Within r²SCAN+rVV10, KLi₂(OH)₃ in P2₁/m is found to have an energy of formation of -1.63 eV per atom.
PtSn₃S₈ in R-3m was studied in r²SCAN+rVV10, where its energy of formation equals -0.51 eV per atom.